First-principles data

## tetragonal AlGa4CuTe8 (space group P-42m, tetragonal), uniaxially strained by +3% along [001], zero transverse strain
PET-OMat-S (machine-learned potential) results
elastic strain energy: 3.810 meV atom⁻¹
uniaxial tensile stress (negative in compression): 1.282 GPa

## rhombohedral Bi2Sb2STe5 (space group R3m, rhombohedral), +2% [11-20] uniaxial strain
rev-vdW-DF2 results
elastic strain energy: 1.886 meV atom⁻¹
uniaxial tensile stress (negative in compression): 0.937 GPa

## ScPb2TaO6 (space group P4/mbm), -3% uniaxial strain along [100], other dimensions held
SevenNet-0 (machine-learned potential) results
elastic strain energy: 9.971 meV atom⁻¹
uniaxial tensile stress (negative in compression): -7.984 GPa

## Cd3STe2 (space group Imm2), -3% biaxial strain in the (001) plane
SOGGA results
elastic strain energy: 8.044 meV atom⁻¹
average of the two in-plane principal stresses (tension taken as positive): -1.370 GPa

## tetragonal Ga6PtCa (space group P4/mmm, tetragonal), biaxially strained by +0.5% in the (001) plane
PET-OMAD-S (machine-learned potential) results
elastic strain energy: 0.161 meV atom⁻¹
average of the two in-plane principal stresses (tension taken as positive): 0.279 GPa

## tetragonal SiGe7 (space group P-4m2, tetragonal), -1.5% [001] uniaxial strain
DFT (r2SCAN) results
elastic strain energy: 1.787 meV atom⁻¹
uniaxial tensile stress (negative in compression): -1.513 GPa

## monoclinic Ag3Pd3CaSr2Ba3 (space group C2, monoclinic), biaxially strained by +2% in the (100) plane
MACE-MPA-0 (machine-learned potential) results
elastic strain energy: 3.992 meV atom⁻¹
average of the two in-plane principal stresses (tension taken as positive): 0.972 GPa

## RuZr5N5 (space group C2/m), +3% uniaxial strain along [100], other dimensions held
SevenNet-l3i5 (machine-learned potential) results
elastic strain energy: 10.29 meV atom⁻¹
uniaxial tensile stress (negative in compression): 7.455 GPa